Calculated properties

Within rigid-ion Morse (force field), orthorhombic O8Si3Zr [Fmm2] (-2% [001] uniaxial strain) is found to have an energy relative to the unstrained cell of 2.012 meV/atom and a uniaxial stress, positive in tension of -1.456 GPa.
Within MACE-MPA-0 (machine-learned potential), ZnNi2O4 [Imma] (-2.25% uniaxial strain along [100], other dimensions held) (remark: doubtful) is found to have an energy relative to the unstrained cell of 3.988 meV/atom and a uniaxial stress, positive in tension of -5.698 GPa.
monoclinic AlCu2O4Sc [C2/m] (-1% [010] uniaxial strain) was studied in PET-OMat-S+D3(BJ) (machine-learned potential), where its energy relative to the unstrained cell equals 0.724 meV/atom and its uniaxial stress, positive in tension equals -2.064 GPa.
Within GFN1-xTB (tight binding), hexagonal ordered Si0.5Ge0.5 [P-6m2] (+1.6% [11-20] uniaxial strain) is found to have an energy relative to the unstrained cell of 1.944 meV/atom and a uniaxial stress, positive in tension of 1.546 GPa.
rhombohedral N3VW2 [R32] ((0001) plane strained biaxially by +2.4%, remaining dimensions unchanged) was studied in PET-OMat-S (machine-learned potential), where its energy relative to the unstrained cell equals 27.57 meV/atom and its mean in-plane stress, positive in tension equals 17.57 GPa.
trigonal Co5Cu [P-3m1] (-1.6% equibiaxial strain in (0001)) was studied in DFT-PBE (remark: doubtful), where its energy relative to the unstrained cell equals 8.015 meV/atom.
Within MACE-MPA-0+D3(BJ) (machine-learned potential), rhombohedral ordered InGa0.5Al0.5O3 [R3] (+3% [11-20] uniaxial strain) is found to have an energy relative to the unstrained cell of 7.345 meV/atom and a uniaxial stress, positive in tension of 7.343 GPa.
Within PET-OMat-S (machine-learned potential), monoclinic ordered Zr0.25Ti0.75O2 [Pm] (+2% [100] uniaxial strain) is found to have an energy relative to the unstrained cell of 0.977 meV/atom and a uniaxial stress, positive in tension of 0.925 GPa.
Within PET-OMAD-S (machine-learned potential), tetragonal AlAs2Ga2P [I-4m2] (-1.2% equibiaxial strain in (100)) is found to have an energy relative to the unstrained cell of 2.896 meV/atom and a mean in-plane stress, positive in tension of -1.778 GPa.
rhombohedral AlIn3NSb3 [R3m] ((0001) plane strained biaxially by +2.4%, remaining dimensions unchanged) was studied in PET-MAD-S 1.6 (machine-learned potential), where its energy relative to the unstrained cell equals 12.88 meV/atom and its mean in-plane stress, positive in tension equals 2.946 GPa.
Within DFT-PBEsol, cotunnite-type BaH2 (-1.2% [100] uniaxial strain) is found to have an energy relative to the unstrained cell of 0.306 meV/atom and a uniaxial stress, positive in tension of -0.350 GPa.
Within EAM (force field), PtAu [P-6m2] (+1% uniaxial strain along [0001]) is found to have an energy relative to the unstrained cell of 0.844 meV/atom and a uniaxial stress, positive in tension of 1.681 GPa.
monoclinic ordered Sn0.75Ge0.25 [C2/c] (-2.4% equibiaxial strain in (001)) was studied in MACE-MPA-0 (machine-learned potential), where its energy relative to the unstrained cell equals 6.273 meV/atom and its mean in-plane stress, positive in tension equals -1.645 GPa.
hexagonal ordered W0.5Mo0.5SSe [P-6m2] (-4.5% equibiaxial strain in (0001)) was studied in DFT (LDA), where its energy relative to the unstrained cell equals 70.80 meV/atom and its mean in-plane stress, positive in tension equals -14.69 GPa.
Within PET-OMat-S+D3(BJ) (machine-learned potential), monoclinic CNa2O3 [C2/m] (+0.75% equibiaxial strain in (001)) is found to have an energy relative to the unstrained cell of 0.458 meV/atom and a mean in-plane stress, positive in tension of 0.867 GPa.
hexagonal BiMn [P63/mmc] (-2.25% equibiaxial strain in (11-20)) was studied in PET-OMat-S (machine-learned potential), where its energy relative to the unstrained cell equals 7.483 meV/atom and its mean in-plane stress, positive in tension equals -2.370 GPa.
trigonal InN3ScY [P3m1] (-0.8% equibiaxial strain in (11-20)) was studied in MACE-MPA-0 (machine-learned potential), where its energy relative to the unstrained cell equals 1.758 meV/atom and its mean in-plane stress, positive in tension equals -2.708 GPa.
Within DFT-PBE, monoclinic NbO2 [C2/m] (+1.5% equibiaxial strain in (001)) is found to have an energy relative to the unstrained cell of 6.596 meV/atom and a mean in-plane stress, positive in tension of 5.399 GPa.
Within DFT-PBE, B3 AlSb (+3% equibiaxial strain in (111)) is found to have an energy relative to the unstrained cell of 17.80 meV/atom and a mean in-plane stress, positive in tension of 2.973 GPa.
Within DFT (LDA), tetragonal ordered In0.75Ga0.25Te [I422] (+2% equibiaxial strain in (001)) is found to have an energy relative to the unstrained cell of 3.783 meV/atom and a mean in-plane stress, positive in tension of 1.045 GPa.
Within PET-MAD-S 1.6+D3(BJ) (machine-learned potential), rhombohedral AlO3Sc [R3] (-1.5% equibiaxial strain in (0001)) is found to have an energy relative to the unstrained cell of 6.668 meV/atom and a mean in-plane stress, positive in tension of -7.293 GPa.
Within CHGNet 0.3.0+D3(BJ) (machine-learned potential), monoclinic Br3Si [C2/m] (applied [100]–[010] shear of +1.12%) is found to have an energy relative to the unstrained cell of 0.026 meV/atom and a shear stress of 0.043 GPa.
orthorhombic AsBiGaIn [Pmm2] (+1.2% equibiaxial strain in (100)) was studied in PET-MAD-S 1.6 (machine-learned potential), where its energy relative to the unstrained cell equals 2.062 meV/atom and its mean in-plane stress, positive in tension equals 0.927 GPa.
Within MACE-MPA-0+D3(BJ) (machine-learned potential), tetragonal ordered In0.125Ga0.75Al0.125N [P-42m] (-1.2% equibiaxial strain in (001)) is found to have an energy relative to the unstrained cell of 2.251 meV/atom and a mean in-plane stress, positive in tension of -2.578 GPa.
Within DFT-PBE, zircon-type HfO4Si (applied [100]–[001] shear of +2.25%) is found to have an energy relative to the unstrained cell of 1.847 meV/atom and a shear stress of 2.362 GPa.
O2Ti-II (-1.2% equibiaxial strain in (010)) was studied in GFN1-xTB (tight binding), where its energy relative to the unstrained cell equals 2.392 meV/atom and its mean in-plane stress, positive in tension equals -3.534 GPa.
Within GFN1-xTB (tight binding), GaAlP2 [R3m] (-3% uniaxial strain along [1-100]) is found to have an energy relative to the unstrained cell of 6.434 meV/atom and a uniaxial stress, positive in tension of -3.126 GPa.
Within MACE-MPA-0 (machine-learned potential), tetragonal O4TiV [I41md] (+2.25% equibiaxial strain in (001)) is found to have an energy relative to the unstrained cell of 6.029 meV/atom and a mean in-plane stress, positive in tension of 4.502 GPa.
Within GFN1-xTB (tight binding), a sheet of Mo2S3Se (-1% biaxial strain in its plane) is found to have an energy relative to the unstrained cell of 2.065 meV/atom and a mean in-plane stress, positive in tension of -1.074 N/m.
Ge15Si [Pm] (-3% uniaxial strain along [010]) was studied in GFN1-xTB (tight binding), where its energy relative to the unstrained cell equals 6.716 meV/atom and its uniaxial stress, positive in tension equals -2.949 GPa.
monoclinic Si5Sn [C2/m] (-1.5% equibiaxial strain in (100)) was studied in DFT (LDA), where its energy relative to the unstrained cell equals 5.287 meV/atom and its mean in-plane stress, positive in tension equals -2.538 GPa.
Within DFT-PBE, PbZrO3 [Amm2] (+2.25% shear strain between [001] and [010]) is found to have an energy relative to the unstrained cell of 0.625 meV/atom and a shear stress of 0.592 GPa.